First-principles data

HSE06 predicts that Sr5Ta3SbO15 [P3m1] has a volume per atom of 13 Å3/atom. r2SCAN gives a neutral Tl-on-Na antisite (site 2 of 2) in Na2TlBiI6 [R3] (30-atom cell, from the pure elements) a defect formation energy of 1.5 eV. AM05 gives ZrWC2 [P3] an average DOS within approximately ±0.4 eV of the Fermi level of 0.440 states/eV per atom. HSE06 gives an isolated sheet of ZrTiS4 an electron affinity of 5.5 eV. r2SCAN predicts that the (101) surface of Ca3Al2O6 [I4/mmm] (7.2 Å film) has an electron affinity of 1.8 eV. HSE03 gives Hf2TiSiC4 [P3m1] a calculated largest gap near E_F of 1.433 eV and a calculated energy separation between the highest filled and lowest empty states of 1.433 eV. r²SCAN+SOC gives Ti3MoC3N (11-20) [R3m] (t_film = 4.5 Å) an average DOS within approximately ±0.2 eV of the Fermi level of 0.406 states/eV per atom. PBEsol predicts that the (110) surface of Fe4PtNi [Pmmm] (8.3 Å film) (remark: doubtful) has an average DOS within approximately ±0.2 eV of the Fermi level of 1.081 states/eV per atom and a spin polarisation in the vicinity of the Fermi level of -69.47 %. r²SCAN+rVV10 predicts that an isolated sheet of MnCoSe2 [P-4m2] (number of layers: 3) (remark: doubtful) has a work function φ of 5.1 eV. r²SCAN+SOC predicts that the (111) surface of Ti3Ga [Pm-3m] (6.9 Å film) has an average DOS within approximately ±0.2 eV of the Fermi level of 1.730 states/eV per atom. r2SCAN gives Au2AgZn4 (10-11) [R-3m] (t_film = 11.1 Å) a work function φ of 4.1 eV. PBEsol+DMFT gives a neutral manganese vacancy defect (VMn) in CuMnSnSe4 [Imma] (28 atoms/cell) a long-time d-shell moment in the paramagnet (maximum over sites) of 3.997 Bohr magnetons and a largest instantaneous d-electron local moment of 4.110 Bohr magnetons. SevenNet-0 (machine-learned potential) predicts that a neutral Ta interstitial in NaBa2Ta3O9 [P-3m1] (30-atom cell, from the pure elements) has a defect formation energy of 6.0 eV. vdW-DF-cx gives Pt5In [C2/m] an average DOS within approximately ±0.2 eV of the Fermi level of 0.936 states/eV per atom. r2SCAN gives silicon at the indium position (SiIn) (next to 4 As) in In4AlN2As3 [Cm] (site fraction 1/12) an a-axis length of 6.774 Å, a lattice parameter b of 3.911 Å, a unit cell dimension c of 16.27 Å, an average distance from the impurity site to the 4 nearest atoms of 2.341 Å and a volumetric strain based on volume per atom of -1.617 %. PET-OMat-S (machine-learned potential) gives mercury at the zinc position (HgZn) in MgCdZn2Te4 [Amm2] (site fraction 1/8) an energy of substitution of 0.6 eV.